We ran HSE06 on an Au_Mg center in CdMgSSe (space group P4/mmm) (on 1 of 8 sublattice sites) and found that its density of states within about 0.4 eV of the Fermi level is 0.093 states/eV per atom.

We ran HSE06 on a Xeᵢ× center in Zn₃AuSr₄ (space group Pmm2) (32 atoms per supercell) and found that its density of states within about 0.4 eV of the Fermi level is 0.631 states/eV per atom.

When ordered ZrSe₀.₅S₀.₅ (space group Imma) is calculated with SOGGA, the density of states within about 0.4 eV of the Fermi level is 0.602 states/eV per atom.

When a Cu_In× center in In₂CuPd₉ (space group P4/mmm) (24 atoms per supercell) is calculated with HISS, the density of states within about 0.4 eV of the Fermi level is 0.552 states/eV per atom.